DFT results

DFT-r2SCAN gives Pb₅S₃Se₂ (space group Fmmm) a unit cell dimension a of 6.058 Å, a b-axis length of 6.077 Å and a length of lattice vector c of 30.24 Å.

PET-OMAD-S (machine-learned potential) predicts that PdPtGe(10-10) (space group P6₃mc) (14.2 Å film) has an E_surf of 1.76 J m-2.

r2SCANh predicts that neutral antisite Mo on the Cr sublattice (Mo_Cr) in CrMoF₆ (space group R-3) (32-atom cell) (remark: doubtful: the run may have ended in a false, metastable or unconverged electronic or spin state) has a calculated width of the largest electronic gap close to EF of 1.915 eV, a calculated HOMO-LUMO energy gap ΔEHL of 1.915 eV and a total spin moment per cell of 22 Bohr magnetons.

SCAN gives V substituting for Si in Si2CN4 (space group Pc) (1 in 8) (remark: doubtful) a calculated width of the largest electronic gap close to EF of 1.386 eV.

DFT-HSE06 predicts that a (001)-cut slab of PtNi₂ (about 11 Å thick, with Co for the outermost Ni) has a calculated band gap of 0.00 eV.

mBEEF gives Mg₄Rh₂Ag₃ (space group P-3m1) a D(E) averaged from about 0.2 eV below to about 0.2 eV above EF of 0.303 states/eV per atom.

SevenNet-l3i5 (machine-learned potential) gives ScNi₂Ge₂ (space group I4/mmm) (remark: without LO-TO splitting) a top zone-centre optical mode of 272 cm^-1.

DFT-HSE06 predicts that a neutral Mn vacancy (V_Mn) in Sr₂MnFeO₆ (space group P4/mmm) (40-atom cell, from the pure elements) (remark: doubtful: it includes the strain energy of another functional's geometry) has an energy of formation of 9.87 eV.

DFT-r2SCAN gives a neutral Pd vacancy (site 2 of 2) in CrPtPd6 (space group P4/mmm) (32-atom cell) a D(E) averaged from about 0.4 eV below to about 0.4 eV above EF of 1.203 states/eV per atom, a spin polarization near EF of 38.68 % and a highest spin moment of any atom of 3.484 Bohr magnetons.

r2SCAN+SOC gives Au substituting for Pd (site 2 of 3) in La2Pd4BiSb3 (space group P-4m2) (1 in 16) (remark: doubtful: it includes the strain energy of another functional's geometry) a ΔE_sub of 0.65 eV.

r2SCAN+SOC predicts that YRhPt (space group Imma) has a D(E) averaged from about 0.4 eV below to about 0.4 eV above EF of 0.699 states/eV per atom.

DFT-PBEsol predicts that the (101) surface of GdCo2B2 (space group I4/mmm) (9.9 Å film) has a D(E) averaged from about 0.2 eV below to about 0.2 eV above EF of 0.521 states/eV per atom, a spin polarization near EF of 6.86 % and a highest spin moment of any atom of 6.992 Bohr magnetons.